dissociation of adsorbed H₂O₂ into adsorbed OOH and H on the Rh(111) surface precovered with 1.9 MeCp ligands per nm², surface cell area 1.57 nm² by harmonic transition-state theory on rev-vdW-DF2 (remark: this method missed its lab check on clean surfaces' barriers; an adsorbed state may be short-lived) => log10 of the backward rate constant in s⁻¹ (300 °C, per site at unit coverages) 6.0
the reaction Ru(Me-amd)2(CO)2* → Ru(Me-amd)(CO)2* + Me-amd* on Ru/Si-terminated CsCl-type RuSi(110), Me-amd: N,N'-dimethylacetamidinate by harmonic transition-state theory on RPBE//rev-vdW-DF2 (remark: the path may rise further; only an estimate, as no saddle converged) => log10 of the backward rate constant in s⁻¹ (300 °C, per site at unit coverages) -12.6, log10 of the reaction probability per collision from the gas (300 °C) -27.4
dissociation of adsorbed AlH(CH₃)₂ into adsorbed Al(CH₃)₂ and H on the F-covered, Al-terminated Al₃Ti(110) surface (15.0 F nm⁻²), surface cell area 1.4 nm² by harmonic transition-state theory on optB88-vdW//rev-vdW-DF2 (remark: the same calculation in rev-vdW-DF2 missed its lab check on clean surfaces' barriers; the surface itself rearranges; the layer has a lower arrangement that the search missed; the saddle has no imaginary mode on a rigid slab; may include a further rebuilding of the surface) => log10 of the backward rate constant in s⁻¹ (300 °C, per site at unit coverages) -0.2
CH₂N* → CH₂* + N* on Al/Cu-terminated η2-CuAl(001) (axes b < c < a) by harmonic transition-state theory on r²SCAN+rVV10//rev-vdW-DF2 (remark: the same calculation in rev-vdW-DF2 missed its lab check on barriers; a structure isn't fully relaxed; a lower minimum than the products' lies just after the saddle) => log10 of the backward rate constant in s⁻¹ (300 °C, per site at unit coverages) -1.4
reaction Al(N(CH3)2)2(iPr-amd)* → Al(N(CH3)2)(iPr-amd)* + N(CH3)2* on Al/Cu-terminated θ-CuAl2(101), iPr-amd: N,N'-diisopropylacetamidinate by harmonic transition-state theory on RPBE//rev-vdW-DF2 => log10 of the backward rate constant in s⁻¹ (300 °C, per site at unit coverages) 2.0, log10 of the reaction probability per collision from the gas (300 °C) -14.4
SiH₄(ads) → SiH₃(ads) + H(ads) on Ru(0001) with 1.3 nm⁻² of preadsorbed hexafluoroacetylacetonate, 1.59 nm² cell, hfac: hexafluoroacetylacetonate by harmonic transition-state theory on rev-vdW-DF2 (remark: this method missed its lab check on clean surfaces' barriers; no saddle, as the path falls straight to the products; may be too fast, as any rise to the separated fragments isn't counted; a reactant or product has no intact minimum) => log10 of the backward rate constant in s⁻¹ (300 °C, per site at unit coverages) 10.8
bond-breaking step N₂O* → NO* + N* on chlorine-precovered iridium (111), 7.8 Cl nm⁻², surface cell area 1.03 nm² by harmonic transition-state theory on rev-vdW-DF2 (remark: this method missed its lab check on clean surfaces' barriers; the layer rearranges into a higher form than its reference, and a lower one may exist; the search may have missed a lower arrangement of the layer; an earlier saddle may be higher) => log10 of the backward rate constant in s⁻¹ (300 °C, per site at unit coverages) 1.1
*BHBr₂ → *BBr₂ + *H over Mo(111) by harmonic transition-state theory on rev-vdW-DF2 (remark: this method missed its lab check on barriers; only an estimate, as no saddle converged; further bonds break past the saddle) => log10 of the backward rate constant in s⁻¹ (300 °C, per site at unit coverages) 10.3
SiH₃CH₃* dissociation to SiH₂CH₃* and H* on the Ni/Si-terminated NiSi(111) surface at a preadsorbed CO coverage of 8.6 nm⁻², surface cell area 1.16 nm² by harmonic transition-state theory on rev-vdW-DF2 (remark: this method missed its lab check on clean surfaces' barriers; the surface itself rearranges; the layer rearranges into a higher form than its reference, and a lower one may exist) => log10 of the backward rate constant in s⁻¹ (300 °C, per site at unit coverages) 2.7
reaction ZrHCpCl2* + H* → ZrCpCl2* + H2* on Al-terminated D023-ZrAl3(110) by harmonic transition-state theory on rev-vdW-DF2 (remark: this method missed its lab check on barriers) => log10 of the backward rate constant in s⁻¹ (300 °C, per site at unit coverages) 3.5
*AlBr₂ → *AlBr + *Br over W(110) by harmonic transition-state theory on r²SCAN+rVV10//rev-vdW-DF2 (remark: the same calculation in rev-vdW-DF2 missed its lab check on barriers) => log10 of the backward rate constant in s⁻¹ (300 °C, per site at unit coverages) 8.8
the reaction Ti(N(CH3)2)3(Cp)* → Ti(CH3NCH2)(N(CH3)2)2(Cp)* + H* on Si-terminated TiSi(210) (axes b < c < a) by harmonic transition-state theory on RPBE//rev-vdW-DF2 (remark: the barrier may be too low, as DFT didn't follow the whole path) => log10 of the backward rate constant in s⁻¹ (300 °C, per site at unit coverages) 13.1, log10 of the reaction probability per collision from the gas (300 °C) -22.4
the reaction SiBr3I* → SiBr3* + I* on Si/Ti-terminated C54-TiSi2(131) (axes a < b < c) by harmonic transition-state theory on RPBE//rev-vdW-DF2 (remark: it probably has a faster way to split; no saddle, as the path falls straight to the products) => log10 of the backward rate constant in s⁻¹ (300 °C, per site at unit coverages) 0.1, log10 of the reaction probability per collision from the gas (300 °C) 0.0
dissociation of adsorbed CH₃CH(CH₂)O into adsorbed CH₃CHCH₂ and O on the Si/Ti-terminated Ti₅Si₃(0001) surface by harmonic transition-state theory on optB88-vdW//rev-vdW-DF2 (remark: the same calculation in rev-vdW-DF2 missed its lab check on barriers; the program warned about an electronic state; an adsorbed atom has sunk below the surface; no saddle, as the path falls straight to the products) => log10 of the backward rate constant in s⁻¹ (300 °C, per site at unit coverages) -10.7
reaction step RuF₅* + Al(CH₃CH(CH₂)CH₃)3* → RuF₄* + Al(CH₃CH(CH₂)CH₃)3F* on RuAl(110) with both Al and Ru in the terminating layer by harmonic transition-state theory on r²SCAN+rVV10//rev-vdW-DF2 (remark: the same calculation in rev-vdW-DF2 missed its lab check on barriers; the energy of spin polarization is rev-vdW-DF2's; close to its periodic image, so may depend on the cell's size; the slab's lower magnetic state isn't used; further bonds break past the saddle) => log10 of the backward rate constant in s⁻¹ (300 °C, per site at unit coverages) 3.0
reaction N2* → 2 N* on Sc/Si-terminated ScSi(010) (axes c < a < b) by harmonic transition-state theory on optB88-vdW//rev-vdW-DF2 (remark: the same calculation in rev-vdW-DF2 missed its lab check on barriers; a lower minimum than the products' lies just after the saddle; an earlier saddle may be higher; no saddle was found on the path) => log10 of the backward rate constant in s⁻¹ (300 °C, per site at unit coverages) 1.4